Computed values

GaCo6Mn5 (space group Cmmm, orthorhombic) by HSE (remark: doubtful: the cell isn't fully relaxed) => magnetic moment per atom 2.43 μB per atom